DFT results

r²SCAN+SOC predicts that the Sr(La) defect (16-fold site) in Zn2Pd5La2 [#123] (1 in 8) has a density of electronic states g(E) within roughly 0.4 eV on either side of the Fermi level of 0.394 states/eV per atom.